Calculated properties

Task: estimate the LAK on r2SCAN geometries result for a Zn atom (neighbours O at 1.91, 1.92 and 2.00 Å; H at 1.69 Å; nearest metal In at 3.02 Å; 1.69 Å from the defect) at an O vacancy holding two H (charge 0; as two H on metals; the missing O was bonded to 3 In and 1 Zn; nearest metals In at 2.1 Å, Zn at 2.3 Å, In at 2.5 Å, In at 2.6 Å and Zn at 3.4 Å) in amorphous oxide with a metal composition of In:Ga:Zn = 1:1:2 (remark: such values missed their lab check; a learned potential made the glass; includes a lasting rearrangement of the glass).
Answer: C_Q(⁶⁷Zn) 34.0 MHz and asymmetry parameter of the nuclear quadrupole interaction 0.65

Task: estimate the rev-vdW-DF2 result for the reaction Ir(MeCp)(cod)* + O* → Ir(cyclo[CCH2CH2CHCHCH2CH2CH])(MeCp)* + OH* on Ir(111) (cod: 1,5-cyclooctadiene) (remark: a lower path, on which other bonds change too, may exist).
Answer: C-H bond length in the transition state (breaking bond) 1.38 Å, r(H···O) of the newly forming bond in the transition structure 1.32 Å, transition-state imaginary-mode wavenumber with immobile slab atoms, sign dropped 1343 cm-1, net Bader charge of the adsorbate at the transition state -0.33 e and ZPE correction to E_a,fwd -0.11 eV

Task: estimate the PBEsol on rescaled r2SCAN geometries (VASP) result for Tl on Si's site at the extrinsic stacking fault on (111) in Si (Fd-3m) (charge -1) (remark: not checked against measurements).
Answer: ΔE_seg (site adjacent to the fault plane, nearest position, negative = segregation favored) -0.021 eV and segregation energy at the lowest-energy site near the fault (negative = bound) -0.081 eV

Task: estimate the ωB97M-V/SMD//B3LYP-D4 result for the intermediate in the aqueous cleavage of the Si-O bond of SiH2(SiH3)-OH (a cluster model of silicon) by HF with H3O⁺ (3 further explicit waters, etchant at 1 mol/L, its parts already together, associative path; at this point: adduct).
Answer: Wiberg bond order between the central Si and the leaving O 0.21, partial charge on the central Si from IAO population analysis 0.88 e, IAO charge on the leaving O -0.74 e and Wiberg bond order (WBO) of the new silicon–fluorine bond 0.49

Q: What does GGA-PBEsol give for Nb on Al's site in a stack of amorphous Al2O3 between Mo(110) electrodes with 6.2 more O per nm² (site 2.1 Å from the electrode's outer plane (interface 1), 5 O neighbours, 8.9×10¹³ /cm²) (remark: one site in one model)?
A: The electrons donated by the defect to the electrode (Bader) is 0.26 and the atoms-in-molecules (AIM) net charge on the niobium atom is 1.95 e.

Task: estimate the r2SCAN ΔSCF on r2SCAN+rVV10 geometries result for a Si atom (bonded to H and 3 N) of intact adsorbed SiH(NMe2)3 on amorphous Al2O3 with a surface fluorine density of 7.2 nm⁻² (surface coverage 0.90 nm⁻²) (remark: its lab check passed, but had no case like this; one small patch, and a learned potential made the glass; the surface is metastable, as it has a lower form).
Answer: Si 2p3/2 XPS peak position on a binding-energy scale zeroed at the adsorbate-free surface's vacuum level and calibrated with one measured line 107.67 eV

Task: estimate the r2SCAN + spin-orbit coupling + Boltzmann transport with a constant mean free path result for tetragonal Mo2B (I4/mcm) (r2SCAN structure) (remark: the same calculation in r2SCAN missed its lab check; the lattice has imaginary phonons at 295 K in one or more functionals).
Answer: Hall carrier concentration n_H at 295 K (from the magnitude of the mean R_H) 5.34 ×10²² cm⁻³ and Hall mobility at 295 K normalized to a 1 nm mean free path 1.45 cm²/(V s)

Q: What does r2SCAN ΔSCF on r2SCAN+rVV10 geometries give for a C atom (bonded to 3 H and B, and to Rh of the surface; one of 3 alike) of intact adsorbed BMe3 on bare Rh(111) surface (surface coverage 1.01 nm⁻²) (remark: its lab check passed, but had no case like this)?
A: The Fermi-referenced C 1s XPS binding energy calibrated to a single measured peak is 283.60 eV.

Q: What does optB88-vdW//rev-vdW-DF2 give for CH3N adsorbed on Al-terminated theta-CuAl2(001) (remark: the same calculation in rev-vdW-DF2 missed its lab check)?
A: The formation energy referenced to gas-phase CH4, NH3 and H2 is -0.51 eV.

Task: estimate the ωB97X-D3(BJ) result for gaseous TaF4(NHtBu) (name: (tert-butylamido)tetrafluorotantalum).
Answer: energy of zero-point vibrations 4.026 eV

Task: estimate the LAK on r2SCAN geometries result for an O atom (bonded to 2 In, 1 Ga and 1 Zn; to 2 In and 1 Ga without the defect; 3.66 Å from the defect) at an O vacancy holding one H (charge -1; as H on metal; the missing O was bonded to 2 In and 2 Zn; nearest metals Zn at 1.9 Å, In at 1.9 Å, Zn at 2.3 Å, In at 2.6 Å and Zn at 3.7 Å) in amorphous oxide with a metal composition of In:Ga:Zn = 2:1:3 (remark: such values missed their lab check; a learned potential made the glass; it may ionize in a larger cell; metals trap two of the electrons, and in HSE06 such forms are almost never as stable as charge +1).
Answer: ¹⁷O quadrupolar coupling constant C_Q -2.61 MHz

Task: estimate the PBE0-D3(BJ)//ωB97X-D3(BJ) result for the gas-phase ion-pair formation e⁻ + SiMe2(OSiH3) → SiMe(OSiH3)⁺ + CH3⁻ + e⁻ (remark: not checked against measurements).
Answer: minimum energy thermochemically required for the reaction at 0 K 10.28 eV

Q: What does PBE0-D3(BJ) give for the gas-phase reaction Co(iPr-fmd)3 → Co(iPr-fmd)2 + iPr-fmd (iPr-fmd: N,N'-diisopropylformamidinato) (remark: not checked against measurements; the functionals disagree widely)?
A: The bond-breaking enthalpy at 298 K is 138.1 kJ/mol and the ΔS_rxn at 298 K and 1 bar is 290 J/(mol K).

Q: What does rev-vdW-DF2 give for Co(CH3C(O)CHC(CH2)O)(acac)2 adsorbed on Co/Si-terminated CoSi(100) (acac: acetylacetonate)?
A: The longest C–O bond in the adsorbed species is 1.41 Å and the longest Co–O bond in the adsorbed species is 1.94 Å.

Q: What does r2SCAN with a full core hole give for an O atom (neighbours Ga at 1.88 Å (which has 5 O), Zn at 2.00 Å (5 O), In at 2.10 Å (5 O), In at 2.17 Å (5 O)) in InGaZnO4 (amorphous) (non-defective cell, melt-quench realization 1, spectrum broadened by 1 eV, photon energies calibrated using the experimental ZnO peak) (remark: not checked against measurements; a learned potential made the glass)?
A: The O K-edge absorption intensity at the top of peak 1 of 3 (as a cross section) is 0.69 Mb, the oxygen K-edge photoabsorption cross section at peak 2 of 3 is 1.07 Mb and the σ_peak (O K-edge XAS, peak 3 of 3) is 1.08 Mb.

Q: What does vdW-DF2 give for Hf(OEt)4 adsorbed on Mo(110), with half a layer of O in threefold hollows (2×1) (associative (non-dissociative) adsorption at 0.55 nm⁻²)?
A: The shortest Hf_ads–O_surf bond distance is 2.25 Å.

Q: What does PBE0-D3(BJ)/SMD//B3LYP-D4 give for Al–Sb oxidation by H2O2(aq) in AlSb modeled as the Al(OH)2(H2O)-SbH2 cluster (microsolvated by 3 additional H2O, etchant at 1 M, multistep oxidative route, not the lowest identified) (remark: this method missed its lab check; the metal has fewer neighbors than in many solids, so may react far more easily than its film; the metal may hold too few waters; ωB97M-V's barriers on metals are below measured ones)?
A: The free energy of activation ΔG_act (25 °C, max. rise from reactants or any prior minimum) is 54.0 kJ/mol.

Q: What does HSE06-D3(BJ)//r2SCAN+rVV10 give for the etch step HBr(g) → Br (on 3 Y) + H (on 1 O) (HBr splitting its H-Br bond, starting over Y and O) on bixbyite-structured Y2O3 (111) surface without adsorbates (1.94 nm² surface cell)?
A: The calculated energy gap E_g of the thin slab with its surface states prior to the reaction is 4.36 eV, the vacuum-aligned HOMO level of the starting slab is -6.38 eV, the E_LUMO − E_vac of the slab before reaction is -2.01 eV and the calculated HOMO–LUMO gap of the thin slab with the reaction products adsorbed, including surface states is 4.38 eV.

Q: What does DFT-LDA give for wurtzite-type AlN with calcium substituted on 4.17% and hafnium on 4.17% of the cation sites (unstressed, disorder represented by a single Al44Ca2Hf2N48 quasirandom cell)?
A: The clamped static relative permittivity perpendicular to the c axis is 8.52 and the static dielectric constant along c at fixed strain is 10.54.

Task: estimate the HSE result for tantalum substituting for carbon (TaC) in 4H-SiC (P63mc, #186) (Wyckoff 2a site, 4-fold coordinated by Si, mean neighbour distance 1.89 Å).
Answer: d_min(Ta–Si), q = 0 2.26 Å, displacement of Ta from the lattice site in charge state 0 1.02 Å, d_min(Ta–C), q = -1 2.26 Å and displacement of Ta from the lattice site in charge state -1 0.98 Å

Task: estimate the LAK on r2SCAN geometries result for an O atom (bonded to 2 In, 1 Ga and 1 Zn at 1.86 to 2.57 Å) in amorphous In-Ga-Zn oxide (In:Ga:Zn = 10:1:1) (defect-free, quenched sample 1) (remark: such values missed their lab check; a learned potential made the glass).
Answer: ¹⁷O quadrupolar coupling constant C_Q 2.31 MHz

Q: What does DFT-LDA give for anatase TiO2 with 1 Mg for Ti and 1 O vacancy in 8 formula units (lowest arrangement found, stress-free) (remark: the same calculation in r2SCAN+rVV10 missed its lab check; the anatase cell is probably only metastable; these methods wrongly put other TiO2 phases below rutile)?
A: The total-energy difference (this phase minus rutile) is -10.4 meV per formula unit.

Task: estimate the r²SCAN result for an O atom (neighbours Ga at 1.81 Å (which has 4 O), Zn at 1.91 Å (4 O), Zn at 1.93 Å (4 O); 3.76 Å from the defect) at an O vacancy (charge 0; the missing O was bonded to 2 Ga and 1 Zn; nearest metals Ga at 1.6 Å, Ga at 1.6 Å, Zn at 2.9 Å, Zn at 3.4 Å and Zn at 3.4 Å) in amorphous ternary oxide containing gallium and zinc in a mole ratio of 1 to 2 (remark: such values missed their lab check; a learned potential made the glass; includes a lasting rearrangement of the glass).
Answer: ¹⁷O quadrupolar coupling constant C_Q 5.68 MHz and asymmetry parameter of the nuclear quadrupole interaction 0.18

Q: What does r2SCAN+rVV10 on rev-vdW-DF2 geometries give for an ordered monolayer of the carboxylic acid C5H10O2 (R-COOH → RCOO* + ½ H2, R = butyl) on clean copper (100) surface (remark: not checked against measurements; a small difference, which magnifies errors)?
A: The differential reaction energy per molecule from 3.94 to 4.51 molecules/nm² (negative = favorable) is -1.3 eV and the differential reaction energy per molecule from 4.51 to 5.26 molecules/nm² (negative = favorable) is -1.6 eV.